* Zr₂Ta₂C₂PN (space group P4/mmm), superlattice with 1/1 periodicity: LAK (remark: doubtful: it includes the strain energy of another functional's geometry) energy of formation -0.74 eV/atom
* ordered Sc₀.₅In₀.₅N (space group P3m1), superlattice with 4/4 periodicity: DFT-PBE mean electron mass 0.21 m_e